With ωB97X-D3(BJ), we obtain for the transition state of the gas-phase ligand exchange MoCl4 + SiH3N(CH3)2 → Mo(N(CH3)2)Cl3 + SiH3Cl (triplet channel) a length of the breaking Mo–Cl bond of 2.50 Å, a Mo-Cl Mayer bond order (breaking bond) of 0.56, a length of the breaking Si–N bond of 2.03 Å, a Si-N Mayer bond order (breaking bond) of 0.56, a forming Mo–N bond length of 2.04 Å and a Mayer bond order of the forming Mo-N bond of 0.70.

Calculations on the gas-phase oxidative addition of SiH₂Cl₂ to CuCl to form Cu(SiH₂Cl)Cl₂ with ωB97M-V//ωB97X-D3(BJ) yield an Eckart tunneling correction factor at 100 °C for the highest transition state on the triplet path of 1, an Eckart tunneling correction factor at 200 °C for the highest transition state on the triplet path of 1, an Eckart tunneling correction factor at 300 °C for the highest transition state on the triplet path of 1 and an Eckart tunneling correction factor at 400 °C for the highest transition state on the triplet path of 1.

With r2SCAN+rVV10, we obtain for polar orthorhombic (Pca21) ZrO2 with Sc on 3.12% of the cation sites and Nb on 3.12% of the cation sites (stress-free, one quasi-random Zr30ScNbO64 cell) (remark: not checked against measurements) an average ion-clamped dielectric constant ε∞ of 5.10.

With r2SCAN+rVV10, we obtain for the reaction Mg* + F* + Si(CH3)3(OCH3)(g) → Mg(OCH3)* + SiF(CH3)3(g) at a top Mg atom (originally bonded to 5 F) on MgF₂(110) facet (surface area of 1.58 nm² per cell) (remark: not checked against measurements) a reaction energy of ligand uptake of 0.11 eV.